Calculated properties

DFT-r2SCAN run on GaAl3P3As (space group Pm) finished: mean distance from P to its 4 nearest neighbours = 2.379 Å
DFT-r2SCAN run on Ga3AlSbP2N (space group Pmm2) finished: mean distance from P to its 4 nearest neighbours = 2.360 Å
DFT-r2SCAN run on MgHgSn2AsP3 (space group P1) finished: mean distance from P to its 4 nearest neighbours = 2.542 Å
DFT-r2SCAN run on SrZrAsPO8 (space group Cm) finished: mean distance from P to its 4 nearest neighbours = 1.541 Å
DFT-HSE06 run on CdZnSi2Sb2P2 (space group C2) finished: mean distance from P to its 4 nearest neighbours = 2.420 Å, mean distance from Sb to its 4 nearest neighbours = 2.614 Å
DFT-r2SCAN run on MgCdSi2Sb2P2 (space group C2) finished: mean distance from P to its 4 nearest neighbours = 2.455 Å, mean distance from Sb to its 4 nearest neighbours = 2.662 Å
DFT-r2SCAN run on Cd2GeSiAs2P2 (space group C2) finished: mean distance from P to its 4 nearest neighbours = 2.446 Å, mean distance from As to its 4 nearest neighbours = 2.512 Å
DFT-r2SCAN run on Ba2Sc2AsP (space group Imma) finished: mean distance from P to its 4 nearest neighbours = 2.684 Å
DFT-r2SCAN run on InGa2AlAs2P2 (space group P2) finished: mean distance from P to its 4 nearest neighbours = 2.431 Å, mean distance from As to its 4 nearest neighbours = 2.486 Å
DFT-r2SCAN run on B5N2P2As (space group Cm) finished: mean distance from P to its 4 nearest neighbours = 1.940 Å
DFT-r2SCAN run on Sc3Al3P2O6 (space group C2/m) finished: mean distance from P to its 4 nearest neighbours = 2.518 Å
DFT-r2SCAN run on Al3GaPNAs2 (space group Amm2) finished: mean distance from P to its 4 nearest neighbours = 2.345 Å
DFT-r2SCAN run on Al4Si4As3P (space group Cm) finished: mean distance from P to its 4 nearest neighbours = 2.367 Å, mean distance from As to its 4 nearest neighbours = 2.433 Å
DFT-r2SCAN run on Mg2Ge2As3P (space group C2) finished: mean distance from P to its 4 nearest neighbours = 2.445 Å, mean distance from As to its 4 nearest neighbours = 2.524 Å
DFT-r2SCAN run on In5AsP2SO2 (space group Pmm2) finished: mean distance from P to its 4 nearest neighbours = 2.530 Å
DFT-r2SCAN run on CdAsP (space group I2_12_12_1) finished: mean distance from P to its 4 nearest neighbours = 2.475 Å